DFT results

* Hf2ZnGa5 (space group Cmmm): DFT (PBEsol) (remark: without LO-TO splitting) highest Γ-point phonon frequency 227 cm⁻¹
* hexagonal diamond Sn, -0.5% (0001) biaxial strain: WC (remark: without LO-TO splitting) highest Γ-point phonon frequency 196 cm⁻¹ [measured: Sn (β-Sn, I41/amd): highest zone-centre phonon 126.6 cm⁻¹ (Γ5 mode, zero-pressure value of fit to pressure data, Raman spectroscopy)]
* NaSr2SbO (space group P4/mmm): vdW-DF-C09 (remark: without LO-TO splitting) highest Γ-point phonon frequency 326 cm⁻¹
* GeSi7 (space group Cm), -2.4% biaxial strain in the (001) plane: PET-OMAD-S (machine-learned potential) (remark: without LO-TO splitting) highest Γ-point phonon frequency 517 cm⁻¹